Crystal, Space group, Case, Functional, Remark, Result
orthorhombic Mn4Co3Ni intermetallic, "Fmm2, orthorhombic", -, r2SCAN, -, vt (polycrystal) 4.108 km s⁻¹; ΘD (elastic) 629.6 K
rhombohedral strontium nickel oxide (SrNi4O8), "R-3m, rhombohedral", "point defect S_O (site 2 of 2), sublattice concentration 1/16", PBEsol, "doubtful: the cells may differ in a second way, such as a distortion that only some of them made, so their differences needn't come from the stated change", cell parameter a 5.676 Å; lattice parameter c 17.67 Å; average bond length at the dopant site (3 nearest neighbors) 2.196 Å; atomic volume change ΔΩ/Ω0 0.894 %
tetragonal zirconium monosulfide, "P4/nmm, tetragonal", "point defect Br_S, sublattice concentration 1/16", HSE06, -, density of states N(E) averaged over approximately EF ± 0.4 eV 0.448 states/eV per atom
tetragonal potassium lithium sulfide (KLiS), "P4/nmm, tetragonal", "(100) face, film thickness 12.8 Å", HSE06, -, electron affinity (EA) 1.31 eV
monoclinic niobium sesquioxide, "C2/c, monoclinic", "point defect Ta_Nb, with 25% tantalum", HSE06, -, density of states N(E) averaged over approximately EF ± 0.4 eV 0.143 states/eV per atom
gamma-manganese dioxide(001) surface, "C2/m, monoclinic", film thickness 6.0 Å, r2SCAN, not the ground state, surface energy 0.97 J m-2
orthorhombic sodium hydrogen selenide, "Ama2, orthorhombic", -, PET-OMAD-S (machine-learned potential), -, average volume per atom 20.6 Å3/atom
tetragonal scandium iridium cobalt boride (ScIrCoB2), "I-4m2, tetragonal", "neutral point defect V_Co, pure-element reservoirs, 25-atom supercell", HSE06, doubtful: it includes the strain energy of another functional's geometry, energy of formation 1.94 eV
Sr3Au2Sn, P4/mmm, "(101) surface, 14.4 Å film", HSE06, -, work function φ 3.13 eV
ZrWN, P4/nmm, "F substituting for N, 1 in 8", PET-MAD-S 1.6 (machine-learned potential), -, substitution energy 0.29 eV
tetragonal cesium thallium chloride (Cs4TlCl5), "I4, tetragonal", "(110) face, film thickness 15.1 Å", PBEsol, -, electron affinity (EA) 0.84 eV
tetragonal Mg3Pd4Al intermetallic, "I4/mmm, tetragonal", "neutral point defect Al_Pd, pure-element reservoirs, 32-atom supercell", r2SCAN, -, energy of formation 1.41 eV
Ti3Zn3N, Fd-3m, -, MS-PBEl, doubtful: it includes the strain energy of another functional's geometry, E_f -0.73 eV/atom
monoclinic barium yttrium fluoride (BaYF5), "C2/c, monoclinic", "point defect Eu_Y, sublattice concentration 1/4", SevenNet-0 (machine-learned potential), -, substitution energy 2.38 eV
monoclinic Zr2VCo2Cu intermetallic, "C2/m, monoclinic", -, WC, -, density of states N(E) averaged over approximately EF ± 0.4 eV 1.104 states/eV per atom
orthorhombic Ag2CdSnS2Se2, "Fmm2, orthorhombic", "point defect Zn_Ag, with 25% zinc", HSE06, -, calculated largest eigenvalue gap in the neighborhood of the Fermi level 0.757 eV; calculated E_gap (HOMO-LUMO) 0.000 eV
cubic HfZrRuCo intermetallic, "F-43m, cubic", -, PET-OMat-S (machine-learned potential), -, G_VRH 63.30 GPa; VRH Young's modulus 168.3 GPa; C11 257.7 GPa; C12 117.7 GPa; C44 59.17 GPa; ν (Hill average) 0.329
monoclinic Ti3Si5C8, "Cm, monoclinic", -, r2SCAN, -, cell parameter a 21.20 Å; unit-cell parameter b 3.166 Å; lattice parameter c 5.592 Å
cubic titanium gallium oxide (Ti6Ga2O), "Fm-3m, cubic", "neutral point defect V_Ga, pure-element reservoirs, 36-atom supercell", MACE-MPA-0 (machine-learned potential), -, energy of formation 3.52 eV
Mg2Rh6C, Fm-3m, "B substituting for C, 1 in 4", r2SCAN-L, -, density of states N(E) averaged over approximately EF ± 0.4 eV 0.778 states/eV per atom
tetragonal AuAg5 intermetallic, "P4/mmm, tetragonal", -, PBEsol, -, density of states N(E) averaged over approximately EF ± 0.2 eV 0.249 states/eV per atom
tetragonal tantalum niobium chromium nitride (Ta2Nb2CrN5), "I4mm, tetragonal", "(110) face, film thickness 6.5 Å", r2SCAN+rVV10, not the ground state, total magnetic moment per atom 0.31 μB per atom
orthorhombic ScIrAl2 intermetallic, "Cmcm, orthorhombic", "(001) face, film thickness 7.0 Å", r2SCAN, -, calculated VBM–CBM gap 0.00 eV
hexagonal HfPdNiAl intermetallic, "P63mc, hexagonal", "point defect Cu_Ni, sublattice concentration 1/8", PET-OMat-S (machine-learned potential), -, substitution energy 0.55 eV
monoclinic ordered Mg0.4Cd0.4Hg0.2S(010) surface, "Cm, monoclinic", film thickness 6.1 Å, MACE-MPA-0 (machine-learned potential), -, surface energy 0.42 J m-2
perovskite SrIrO3(100) surface, "Pnma, orthorhombic", film thickness 8.4 Å, PBEsol, "doubtful: the cells may differ in a second way, such as a distortion that only some of them made, so their differences needn't come from the stated change", density of states N(E) averaged over approximately EF ± 0.2 eV 0.600 states/eV per atom
tetragonal zirconium titanium germanide (Zr2TiGe2), "P4/mbm, tetragonal", -, PBEsol, -, average volume per atom 18.0 Å3/atom
Mo6PtAg, Pm-3, -, r2SCAN, -, density of states N(E) averaged over approximately EF ± 0.4 eV 0.893 states/eV per atom
cubic strontium ferrate(IV), -, "point defect Mg_Sr, sublattice concentration 1/7", PBEsol+DMFT, -, largest long-lived d-shell local moment in the paramagnetic state 3.779 μB; max. instantaneous d moment 3.934 μB
tetragonal MgZr3Co2 intermetallic, "P4/mmm, tetragonal", "(101) face, film thickness 5.9 Å", r2SCAN, -, DOS spin polarization near EF -9.82 %; maximum spin magnetic moment on a single atom 0.972 μB
Pd8Ag intermetallic, -, "(100)-oriented film, thickness ≈ 8 Å, indexed as {110} in the underlying cubic cell, Co substituted for the outermost Pd", LDA, -, density of states N(E) averaged over approximately EF ± 0.2 eV 1.332 states/eV per atom; DOS spin polarization near EF -78.11 %; maximum spin magnetic moment on a single atom 2.076 μB
orthorhombic tantalum rhodium germanide (TaRhGe), "Pnma, orthorhombic", "(010) face, film thickness 7.7 Å", rev-vdW-DF2, doubtful: it includes the strain energy of another functional's geometry, surface energy 2.59 J m-2